Calculated properties

| Formula | Space group | Case | Functional | Remark | Result |
|---|---|---|---|---|---|
| NbS6Se4Sn4 | P3m1, No. 156 | Cl_S (site 2 of 6), on 1 of 24 sublattice sites | r2SCAN+rVV10 | - | DOS within ~0.4 eV of E_F 0.237 states/eV per atom |
| ScZrRh6 | P4/mmm | neutral Rh vacancy (site 2 of 2), 32-atom cell | r2SCAN+SOC | - | DOS within ~0.4 eV of E_F 0.897 states/eV per atom |
| InPdPtZr | F-43m, No. 216 | Sn_In, on 1 of 8 sublattice sites | r2SCAN-L | - | DOS within ~0.4 eV of E_F 0.563 states/eV per atom |
| Cu2ScSi | Cmcm, No. 63 | Vac_Si⁰, 32 atoms/cell | HSE06 | - | DOS within ~0.4 eV of E_F 0.334 states/eV per atom |
| Al2IrO6 | P42/mnm, No. 136 | Zn_Al, on 1 of 8 sublattice sites | r2SCAN | - | DOS within ~0.4 eV of E_F 0.426 states/eV per atom |
| In3Se4 | R-3m, No. 166 | Fe_In (3-fold site), on 1 of 12 sublattice sites | LDA | - | DOS within ~0.4 eV of E_F 0.275 states/eV per atom; spin polarisation in the vicinity of the Fermi level -39.48 %; M_tot per cell 3.938 μB; max. atomic spin moment m_s 3.140 μB |
| Al5Co2Ti | I4/mmm, No. 139 | - | TM | - | DOS within ~0.4 eV of E_F 0.466 states/eV per atom |
| MgYCu2 | Fm-3m | - | rev-vdW-DF2 | doubtful: the k-mesh, or the interpolation on it, may be too coarse | DOS within ~0.4 eV of E_F 0.689 states/eV per atom |
| Al3La3PdSi2 | P31m, No. 157 | - | PBEsol | - | DOS within ~0.4 eV of E_F 0.491 states/eV per atom |
| Ti3Sn | Pm-3m | Cr substituting for Sn, 1 in 8 | HSEsol | - | DOS within ~0.4 eV of E_F 0.849 states/eV per atom |
| Ta2Ir2Au | P4/mbm | - | TASK | - | DOS within ~0.4 eV of E_F 0.511 states/eV per atom |
| CsCl-type CoGa | - | Li_Ga, on 1 of 16 sublattice sites | HSE06 | - | DOS within ~0.4 eV of E_F 0.168 states/eV per atom |
| AuPt2Y3Zn3 | P31m, No. 157 | Mn_Pt, on 1 of 6 sublattice sites | HSE06 | - | DOS within ~0.4 eV of E_F 0.563 states/eV per atom; spin polarisation in the vicinity of the Fermi level -1.39 %; M_tot per cell 3.59 μB; max. atomic spin moment m_s 4.367 μB |
| Nb2Se2Te4W | P3m1, No. 156 | Vac_Nb⁰ (site 1 of 2), 36 atoms/cell | LDA | - | DOS within ~0.4 eV of E_F 0.510 states/eV per atom |
| IrLa2Pd3Sn4 | C222, No. 21 | Ni_Pd (4-fold site), on 1 of 9 sublattice sites | GAM | - | DOS within ~0.4 eV of E_F 0.719 states/eV per atom |
| Al4Mo | Cm, No. 8 | Cd_Mo (10-fold site), on 1 of 6 sublattice sites | r2SCAN | - | DOS within ~0.4 eV of E_F 0.282 states/eV per atom |
| AgPt2S4 | I41/amd, No. 141 | Br_S, on 1 of 16 sublattice sites | r2SCAN+rVV10+SOC | - | DOS within ~0.4 eV of E_F 0.403 states/eV per atom |
| LiBa5Nb4O15 | R-3m | S substituting for O (site 1 of 3), 1 in 15 | PBEsol | - | DOS within ~0.4 eV of E_F 0.146 states/eV per atom |
| CaMg5Sc4 | P4/mmm | Lu substituting for Sc (next to 8 Mg and 6 Sc), 1 in 16 | PBEsol | - | DOS within ~0.4 eV of E_F 1.057 states/eV per atom |
| MnMo2Ti | F-43m, No. 216 | Ni_Mn, on 1 of 8 sublattice sites | mBEEF | - | DOS within ~0.4 eV of E_F 0.720 states/eV per atom |
| Hf3Se6Te2Ti | P2/m, No. 10 | - | r2SCAN+D3(BJ) | - | DOS within ~0.4 eV of E_F 0.252 states/eV per atom |
| C3NbTa2 | Cmcm, No. 63 | - | r2SCAN | - | DOS within ~0.4 eV of E_F 0.303 states/eV per atom |
| Au2Ni3Sn2 | R-3m, No. 166 | Vac_Ni⁰ (14-fold site), 28 atoms/cell | PBEsol | - | DOS within ~0.4 eV of E_F 0.489 states/eV per atom |
| Nb12Al3Sn | Pmmm | - | OFR2 | - | DOS within ~0.4 eV of E_F 1.182 states/eV per atom |
| AgCu4Ge3La2 | P-4m2, No. 115 | Vac_La⁰, 30 atoms/cell | MGGAC | - | DOS within ~0.4 eV of E_F 0.378 states/eV per atom |
| FeNi6Rh | P4/mmm, No. 123 | Vac_Fe⁰, 32 atoms/cell | r2SCAN+rVV10 | - | DOS within ~0.4 eV of E_F 0.967 states/eV per atom; spin polarisation in the vicinity of the Fermi level -68.17 %; M_tot per cell 32.2 μB; max. atomic spin moment m_s 3.219 μB |
| AgAuCu4Ga2Te8 | Imm2, No. 44 | - | r2SCAN | - | DOS within ~0.4 eV of E_F 0.453 states/eV per atom; ΔH_mix relative to AuCu2GaTe4 (Amm2) and AgCu2GaTe4 (Amm2) -0.310 meV/atom |
| CN5Ti6 | P-3m1, No. 164 | - | HISS | - | DOS within ~0.4 eV of E_F 0.281 states/eV per atom |
| TaCo2Al | Fm-3m | Zr substituting for Ta, 1 in 8 | LDA | - | DOS within ~0.4 eV of E_F 0.764 states/eV per atom; spin polarisation in the vicinity of the Fermi level -1.58 %; M_tot per cell 11.57 μB; max. atomic spin moment m_s 0.754 μB |
| Bi2CoTi4 | C2/c, No. 15 | Vac_Bi⁰, 28 atoms/cell | r2SCAN | - | DOS within ~0.4 eV of E_F 1.022 states/eV per atom |
| Ir4Ni | C2/m | - | HSEsol | - | DOS within ~0.4 eV of E_F 0.873 states/eV per atom |
| HfInRu4Sc2 | C2/m, No. 12 | - | HSE06 | - | DOS within ~0.4 eV of E_F 0.455 states/eV per atom; ΔH_mix relative to Hf3Ru4In (R-3m) and Sc3Ru4In (R-3m) -24.44 meV/atom |